First-principles data

Q: What does r2SCAN+U and HSE06 give for monoclinic Fe2Ba3Ge4O14 [#5]?
A: The ω_LO,max is 857 cm-1.

Q: What does r2SCAN and r2SCAN+rVV10 give for Ho2CdS4 [Fd-3m]?
A: The ω_LO,max is 329 cm-1.